RPBE on rescaled r2SCAN geometries gives an isolated [010] nanowire with a diameter of 0.49 nm, made of orthorhombic Cu3Al in Pmmn (with the a axis shorter than b, 8 atoms per repeat, as Al2Cu6) (remark: this method missed its lab check on elements' work functions; run without spin, though it may be magnetic) a workfunction ϕ of 4.06 eV.
RPBE on rescaled r2SCAN geometries gives an isolated [111] nanowire with a diameter of 0.45 nm, made of cubic OsAl in Pm-3m (6 atoms per repeat, as Al3Os3) (remark: this method missed its lab check on elements' work functions) a workfunction ϕ of 4.35 eV.